According to PBEsol, the band of the bend of OH bonded to Si (mixed with the antisymmetric Si-O stretch of OH bonded to Si; the 3rd highest in wavenumber of 3 such; one mode per cell) at the reacting site before the step O-H* + (O)2Hf(C5H5)(NMe2)* → (O)3Hf(C5H5)* + HNMe2 (earlier: HfCp(NMe2)3 binds at O-H and loses NMe2 as HNMe2, then the grafted group loses NMe2 as HNMe2 to another O-H) on amorphous SiO2 with 4.1 OH per nm² (1.5 nm² cell) (remark: not checked against measurements; one small patch, and a learned potential made the glass) has an I_IR per cell (E ⊥ surface) of 23 km/mol.